Formula & Symmetry & Functional & Result \\
\hline
K$_{4}$HCl$_{3}$ & Cmmm, No. 65 & r2SCAN+rVV10 & m$_{e}$*[001] 0.68 m_0; m$_{e}$*[100] 0.95 m_0; electron effective mass along the b axis 1.5 m_0 \\
NaUBr6 & C2/c & r2SCAN+rVV10 & m$_{e}$*[100] 22 m_0; electron effective mass along the b axis 29 m_0 \\
TlCuZrSeS2 & Cmcm & r²SCAN & m$_{e}$*[100] 0.33 m_0; m$_{e}$*[001] 3.2 m_0; electron effective mass along the b axis 10 m_0 \\
ilmenite sodium metabismuthate & R$\bar{3}$, No. 148 & r²SCAN & m$_{n}$* parallel to the (001) plane 0.37 m_0; m$_{e}$*[001] 0.52 m_0 \\